First-principles data

Task: estimate the crystal optics for second-harmonic generation (r²SCAN's bands, shifted to HSE06's gap) result for MgZnS$_{2}$ [#33] (wavelength: 2090).
Answer: walk-off of the best phase-matched direction at 2090 nm 0.3 degrees, birefringence at 2090 nm 0.021 and shortest phase-matched harmonic 924 nm